GdZr2Ni2RuSb3 (P3m1, #156), temperature: 300, mass of: Gd, mass: 91.2; Boltzmann equation in r2SCAN, with Gd's mass set to 91.2 (remark: without scattering by spins); b-axis lattice thermal conductivity at 300 K (BTE, r2SCAN) with the atomic mass of one element changed 7.73 W/(m K); κL along c at 300 K (r2SCAN BTE, mass of one atomic species changed) 6.55 W/(m K)
Ba2Pr3As4Br (R-3m, #166), temperature: 300, mass of: Ba, mass: 173.0; Boltzmann equation in r2SCAN+rVV10, with Ba's mass set to 173 (remark: without scattering by electrons); b-axis lattice thermal conductivity at 300 K (BTE, r2SCAN) with the atomic mass of one element changed 4.24 W/(m K); κL along c at 300 K (r2SCAN BTE, mass of one atomic species changed) 2.05 W/(m K)
MgVS2 (R-3m, #166), temperature: 300, grain: 20, mass of: V, mass: 24.3; Boltzmann equation in r2SCAN+rVV10, with V's mass set to 24.3 (remark: without scattering by spins); b-axis lattice thermal conductivity at 300 K (BTE, r2SCAN) with the atomic mass of one element changed 19.61 W/(m K); κL along c at 300 K (r2SCAN BTE, mass of one atomic species changed) 18.19 W/(m K); mean phonon thermal conductivity κph for 20 nm grains at 300 K from the Boltzmann transport equation with r2SCAN force constants and an altered mass for one atomic species 9.65 W/(m K)
CuInCr4S8 (F-43m, #216), temperature: 300, mass of: In, mass: 63.5; Boltzmann equation in r2SCAN, with In's mass set to 63.5 (remark: without scattering by spins); b-axis lattice thermal conductivity at 300 K (BTE, r2SCAN) with the atomic mass of one element changed 12.57 W/(m K); κL along c at 300 K (r2SCAN BTE, mass of one atomic species changed) 12.57 W/(m K)
CaCuPt2O6 (Cmmm, #65), temperature: 300, mass of: Cu, mass: 195.0; Boltzmann equation in r2SCAN, with Cu's mass set to 195 (remark: without scattering by spins); b-axis lattice thermal conductivity at 300 K (BTE, r2SCAN) with the atomic mass of one element changed 22.77 W/(m K); κL along c at 300 K (r2SCAN BTE, mass of one atomic species changed) 44.31 W/(m K)
MnGeO4 (Cmmm), temperature: 300, mass of: Mn, mass: 28.1; Boltzmann equation in r2SCAN, with Mn's mass set to 28.1 (remark: without scattering by spins); b-axis lattice thermal conductivity at 300 K (BTE, r2SCAN) with the atomic mass of one element changed 32.53 W/(m K); κL along c at 300 K (r2SCAN BTE, mass of one atomic species changed) 64.07 W/(m K)